Simulation summary

Crystal  Symmetry  System  Theory  Remark  Result
Mg2Sn2GeO8  C2  -  MACE-MPA-0+D3(BJ) (machine-learned potential)  -  incompressibility 129 GPa
Ba4In2O  I41/amd  Bi_{In}, substitution level 1/8  DFT (r2SCAN)  -  c-axis lattice parameter 31.52 Å; avg. dopant–NN distance (12 neighbors) 3.853 Å; change in average atomic volume 1.079 %
TiTaFeCo  F-43m  -  MACE-MPA-0 (machine-learned potential)  -  isotropic shear modulus μ (Hill approximation) 52.92 GPa; Hill Young's modulus E_H 144.7 GPa; elastic stiffness coefficient c11 240.1 GPa; elastic stiffness coefficient c12 152.3 GPa; elastic stiffness coefficient c44 59.96 GPa; isotropic Poisson ratio (VRH) 0.367
Pu2SeS  P4/mmm  -  DFT-PBEsol  -  incompressibility 82 GPa
Fe5Co6Al  Immm  (001) surface, 11.9 Å film  DFT-PBEsol  -  electronic density of states near the Fermi level (within about 0.2 eV) 0.654 states/eV per atom; spin polarization near E_F -44.92 %; maximum local spin moment 2.881 μ_B
SnAg2InBi  P3m1  -  vdW-DF3-opt2  doubtful: it includes the strain energy of another functional's geometry  E_form 0.0 eV atom⁻¹
SrOs2O6  P-31m  (10-11)-oriented surface, thickness t = 10.2 Å  SCAN+rVV10  doubtful: it includes the strain energy of another functional's geometry  surface energy γ 0.8 J m⁻²
BaTiAsPO8  P3  -  DFT (LDA)  -  atomic volume 13 Å³ per atom
Ti2FePt2CuAl2  P-4m2  Li_{Cu}, substitution level 1/4  DFT-PBEsol  -  energy of substitution -0.3 eV
NaOsOCl4  C2/m  -  rev-vdW-DF2  -  electronic density of states near the Fermi level (within about 0.2 eV) 0.679 states/eV per atom
RhSb3S8  R-3m  -  PBEsol+DMFT  -  theoretical band gap E_g 0.0 eV
Lu2SiO5  P21/c  H substituting for O (site 2 of 5), 1 in 20  hybrid DFT (HSE06)  -  lattice parameter a 9.170 Å; length of lattice vector b 6.575 Å; c-axis lattice parameter 6.678 Å; average distance from the impurity site to its closest neighbour 1.503 Å; change in average atomic volume 0.869 %
Pt5PbSi  P4/mmm  Pb_{i}^0, 28-site supercell  r2SCAN+rVV10  -  electronic density of states near the Fermi level (within about 0.4 eV) 0.330 states/eV per atom
B2 CoAl  -  Hf_{Al}, substitution level 1/16  hybrid DFT (HSE06)  -  electronic density of states near the Fermi level (within about 0.4 eV) 0.342 states/eV per atom
Fe3Ni13  P-6m2  Pd_{Ni} (next to 12 Ni), substitution level 1/39  DFT-PBEsol  -  lattice parameter a 4.942 Å; c-axis lattice parameter 8.054 Å; avg. dopant–NN distance (12 neighbors) 2.520 Å; change in average atomic volume 0.940 %
LaZn2In  Pmma  (001)-oriented surface, thickness t = 23.0 Å  optB86b-vdW  -  WF 3.6 eV